DFT results

formula  space group  system  functional  remark  effective mass of electrons [m_0]  measured
Hf2N2Se  P63/mmc  -  GGA-PBEsol  -  0.42  -
monoclinic CaOF  C2/m, monoclinic  -  HSE  -  0.97  -
rhombohedral AgYSe2  R-3m, rhombohedral  -  TASK  -  0.79  -
triclinic C7H9NO2S  P1, triclinic  +1.5% biaxial strain in the (100) plane, other dimensions held  r2SCAN+D3(BJ)  doubtful  2.56  -
rhombohedral CdSiCl6  R-3, rhombohedral  -  mBEEF  -  0.56  -
C4H10N2O4  Pccn  +2% biaxial strain in the (010) plane, other dimensions held  r2SCAN+D3(BJ)  -  2.81  -
monoclinic C3Cl3N3  C2/c, monoclinic  -  r2SCAN+D3(BJ)  -  2.33  -
orthorhombic Ga2SeTe2  Imm2, orthorhombic  +1.5% uniaxial strain along [100]  HSE  -  0.16  -
orthorhombic CS2 (carbon disulfide)  Pnma, orthorhombic  -  mTASK  doubtful  1.77  -
wurtzite GaP  P63mc  at 6 GPa  SCAN+rVV10  doubtful  0.31  GaP (F-43m) at ambient pressure: electron mass = 0.35 m_e (298 K)
rhombohedral Ti3La4O12  R-3, rhombohedral  +1.6% biaxial strain in the (0001) plane  r²SCAN  -  2.43  -
orthorhombic SrS3 (strontium trisulfide)  Aea2, orthorhombic  -  HSE  doubtful: two programs disagree under PBEsol  0.79  -
cubic RhScLiSb  F-43m, cubic  -  BLYP  -  0.42  -
orthorhombic CuInSrS2Se  Cmcm, orthorhombic  -  r²SCAN  -  0.22  -
orthorhombic ordered SnSe0.5Te0.5  Pmn2_1, orthorhombic  +0.8% uniaxial strain along [100]  r²SCAN  -  0.22  -
triclinic C16Cl8N2  P-1, triclinic  -  DFT-LDA  -  4.06  -
cubic Li4HF3  Pm-3m, cubic  +1.5% uniaxial strain along [111], other dimensions held  r²SCAN  doubtful: the differences between the cells may be largely numerical noise or rounding  1.32  -
monoclinic PbGe7SeTe7  Cm, monoclinic  -  r²SCAN  -  0.29  -
orthorhombic Al5NPAs3  Imm2, orthorhombic  -  r²SCAN  -  0.25  -
chalcopyrite ZnSiP2  I-42d  -2.4% biaxial strain in the (110) plane  N12  -  0.35  unstrained ZnSiP2 (I-42d): electron mass = 0.11 m_e (300 K, Hall effect)
orthorhombic Li2RbBrCl2  Immm, orthorhombic  +1.6% uniaxial strain along [010]  N12-SX  -  0.41  -
hexagonal YBr3 (yttrium bromide)  P6_3/m, hexagonal  on the lattice of CeBr3  MS0  -  1.56  -
rhombohedral Zr6Ag7F31  R-3, rhombohedral  +1% uniaxial strain along [11-20]  GGA-PBEsol  -  0.68  -
orthorhombic ZrS3 (zirconium trisulfide)  Cmcm, orthorhombic  -  EV93  -  0.79  -
monoclinic ordered Si0.5Ge2.5N4  Pm, monoclinic  +5.4% shear strain between [001] and [010]  mBJ  -  0.33  -
orthorhombic H3GaNF3  Aem2, orthorhombic  +2.25% biaxial strain in the (010) plane  GGA-PBEsol  -  0.54  -
rhombohedral AuCa2O2Cl  R-3m, rhombohedral  -2% biaxial strain in the (0001) plane  GGA-PBEsol  -  0.53  -
tetragonal YTaO4 (yttrium tantalate)  P-4m2, tetragonal  at 2.5 GPa  GLLB-SC  doubtful  1.04  -
rhombohedral InBO3 (indium borate)  R-3c, rhombohedral  on the lattice of FeBO3  r²SCAN  -  0.52  -
87R-silicon carbide  -  +0.8% biaxial strain in the (0001) plane  GFN1-xTB (tight binding)  -  0.62  unstrained SiC (alpha, wurtzite, P63mc): electron mass = 0.6 m_e (300 K)
triclinic S (sulfur)  P-1, triclinic  at 1 GPa  PBEsol+D3  doubtful  0.99  -
monoclinic NaCN (sodium cyanide)  Cc, monoclinic  at 0.5 GPa  r²SCAN  -  0.91  -